Formula; Space group; Functional; Result
Y2ScIn3; P-3m1, #164; PBE; "calculated density 6.18 g/cm^3; cohesive energy Ec 3.70 eV/atom; DOS(EF) 0.58 per eV per atom"
Ba3Sc4O9; R-3m, #166; PBE; "calculated density 5.20 g/cm^3; ΔE vs. competing phases -8 meV per atom; cohesive energy Ec 6.36 eV/atom"
K6Po2Te; P4/nmm, #129; r2SCAN+rVV10; "calculated density 3.09 g/cm^3; ΔE vs. competing phases 4 meV per atom; cohesive energy Ec 2.55 eV/atom"
Cs2SrThO4; P2/m; r2SCAN; "calculated density 6.42 g/cm^3; ΔE vs. competing phases -9 meV per atom; cohesive energy Ec 5.33 eV/atom"